Simulation summary

When a substitutional fluorine impurity at the oxygen site paired with a substitutional scandium impurity at the zirconium site in monoclinic ZrO<sub>2</sub> [P2<sub>1</sub>/c] (charge +1, spin 1/2, on the O site with 3 Zr at a mean 2.09 Å, about C1 symmetry, nucleus: Zr with 7 O at 2.04 to 2.26 Å, 2.26 Å from the atom with the most spin) is calculated with HSE06 hybrid DFT (remark: the isotropic part lacks core polarization), the ⁹¹Zr anisotropic hyperfine coupling constant b (A∥ = a + 2b) is 0.50 MHz.